With r2SCAN meta-GGA, we obtain for defect complex of an oxygen vacancy and an added hydrogen atom near the a-SiO2/a-InGaZnO4 heterointerface (in the amorphous SiO2, 1.5 Å away from interface 2) (remark: one site in one model; the passivant doesn't stay bonded at the defect; this method missed its lab check) a O-H bond length (charge state +3) of 0.982 Å, a harmonic O-H stretch wavenumber (charge state +3) of 3343 cm-1, an anharmonic O-H stretch wavenumber (charge state +3) of 3046 cm-1, a harmonic O-D stretch wavenumber (charge state +3) of 2434 cm-1 and an anharmonic O-D stretch wavenumber (charge state +3) of 2277 cm-1.